First-principles data

Compound	Space group	System	Functional	Result
Mg$_2$Si	Fm$\bar{3}$m, no. 225	-1% uniaxial strain along [111]	DFT (PBEsol)	lowest zone-centre optic mode frequency (negative when imaginary) 259.7 cm^-1
Rb2Ag2SeTe	P-6m2	-	AM05	lowest zone-centre optic mode frequency (negative when imaginary) 29.83 cm^-1
SO3	P21/c	+4.5% shear strain between [001] and [010]	r²SCAN+D3(BJ)	lowest zone-centre optic mode frequency (negative when imaginary) 45.77 cm^-1
FLiO$_3$Se	C2/m, no. 12	-	r²SCAN+D3(BJ)	lowest zone-centre optic mode frequency (negative when imaginary) 26.92 cm^-1
Ag$_5$MgSr	I$\bar{4}$m2, no. 119	+0.75% uniaxial strain along [001]	PET-OMAD-S (machine-learned potential)	lowest zone-centre optic mode frequency (negative when imaginary) 62.77 cm^-1
Cd$_2$OTe	Pnma, no. 62	-	SOGGA	lowest zone-centre optic mode frequency (negative when imaginary) 18.81 cm^-1
CuHfRuSc	F$\bar{4}$3m, no. 216	-	HSE06 hybrid DFT	lowest zone-centre optic mode frequency (negative when imaginary) 130.8 cm^-1
Mo$_2$TaTiW$_4$	P$\bar{4}$m2, no. 115	-	DFT (PBEsol)	lowest zone-centre optic mode frequency (negative when imaginary) 123.5 cm^-1; 300 K lattice-scattering resistivity in the basal plane 4.753 μΩ·cm; c-axis electron-phonon resistivity at 300 K 4.727 μΩ·cm; electron-phonon mass enhancement parameter λ 0.218; electronic MFP λ$_e$ (T = 300 K) 18.11 nm
BiCu$_2$LiS$_4$	I$\bar{4}$2m, no. 121	-1.5% biaxial strain in the (001) plane	DFT (PBEsol)	lowest zone-centre optic mode frequency (negative when imaginary) 66.77 cm^-1
Pt$_2$S$_2$SeTe	Pm, no. 6	+1.5% shear strain between [010] and [100]	rVV10	lowest zone-centre optic mode frequency (negative when imaginary) 92.53 cm^-1
NbPSi	P4/nmm, no. 129	+4.5% shear strain between [001] and [110]	vdW-DF-C09	lowest zone-centre optic mode frequency (negative when imaginary) 131.4 cm^-1
BiF$_{12}$MgSb	P1, no. 1	+3% biaxial strain in the (001) plane, other dimensions held	rVV10	lowest zone-centre optic mode frequency (negative when imaginary) 63.85 cm^-1
HfNi$_2$Si$_2$	I4/mmm, no. 139	at 10 GPa	HSE06 hybrid DFT	lowest zone-centre optic mode frequency (negative when imaginary) 158.3 cm^-1
MgAu2SiSe4	Pmn21	-	DFT (PBEsol)	lowest zone-centre optic mode frequency (negative when imaginary) 22.63 cm^-1
AlAsLaP	R3m, no. 160	-	r²SCAN+D3(BJ)-ATM	lowest zone-centre optic mode frequency (negative when imaginary) -37.77 cm^-1; mean high-frequency relative permittivity 9.351; n$_∞$ (orientational average) 3.058
KGaGe	P63/mmc	on the lattice of KGaSi	r2SCAN meta-GGA	lowest zone-centre optic mode frequency (negative when imaginary) 41.27 cm^-1
Zr2Ta2SiGe	Imma	+2% biaxial strain in the (001) plane	PET-OMAD-S (machine-learned potential)	lowest zone-centre optic mode frequency (negative when imaginary) 53.10 cm^-1
Al$_4$Ga$_3$P$_6$Sb	R3m, no. 160	-	r2SCAN meta-GGA	lowest zone-centre optic mode frequency (negative when imaginary) 38.46 cm^-1; mean phonon thermal conductivity κ$_{ph}$ at a temperature of 300 K 30.38 W/(m·K); κ$_L$ perpendicular to c at 300 K 38.33 W/(m·K); c-axis lattice thermal conductivity at 300 K 14.48 W/(m·K); isotropic average of the lattice thermal conductivity tensor at 300 K in the absence of isotopic disorder 31.02 W/(m·K)
CdPb$_4$SSe$_4$	I$\bar{4}$m2, no. 119	-	DFT (PBEsol)	lowest zone-centre optic mode frequency (negative when imaginary) -30.73 cm^-1
NiPd$_3$Si$_2$	P$\bar{4}$m2, no. 115	-	DFT (PBEsol)	lowest zone-centre optic mode frequency (negative when imaginary) 116.1 cm^-1
HgMg$_3$Se$_2$Te$_2$	P3m1, no. 156	-	r2SCAN meta-GGA	lowest zone-centre optic mode frequency (negative when imaginary) 23.63 cm^-1
Ga$_4$N$_2$PSb	Cm, no. 8	-	DFT (PBEsol)	lowest zone-centre optic mode frequency (negative when imaginary) 62.82 cm^-1
AlAs	P4$_2$/mnm, no. 136	-	r2SCAN meta-GGA	lowest zone-centre optic mode frequency (negative when imaginary) 31.96 cm^-1
FeP	Cmcm, no. 63	-	r2SCAN meta-GGA	lowest zone-centre optic mode frequency (negative when imaginary) 126.5 cm^-1
Zr6InGa2N3	C2/m	on the lattice of Zr6AlGa2N3	DFT (PBEsol)	lowest zone-centre optic mode frequency (negative when imaginary) 88.51 cm^-1
Mg$_3$Se$_2$Te$_2$Zn	R3m, no. 160	on the lattice of Cd3ZnSe2Te2	r2SCAN meta-GGA	lowest zone-centre optic mode frequency (negative when imaginary) 37.25 cm^-1
Cu2HgSnTe4	I-42m	-	DFT (PBEsol)	lowest zone-centre optic mode frequency (negative when imaginary) 36.15 cm^-1
Bi$_4$SeTe$_5$	R$\bar{3}$m, no. 166	-0.8% uniaxial strain along [1-100]	rVV10	lowest zone-centre optic mode frequency (negative when imaginary) 17.47 cm^-1
BaCu$_2$Si	Pmmn, no. 59	-	SevenNet-l3i5 (machine-learned potential)	lowest zone-centre optic mode frequency (negative when imaginary) 42.27 cm^-1
Al$_3$Ga$_2$P$_3$Sb$_2$	R3m, no. 160	-	SevenNet-l3i5 (machine-learned potential)	lowest zone-centre optic mode frequency (negative when imaginary) 43.25 cm^-1
As$_2$CdP$_2$PbSr$_4$	Pm, no. 6	-	r2SCAN meta-GGA	lowest zone-centre optic mode frequency (negative when imaginary) 36.62 cm^-1
AgInC4P2N2	Cmm2	-	PET-OMAD-S (machine-learned potential)	lowest zone-centre optic mode frequency (negative when imaginary) 48.60 cm^-1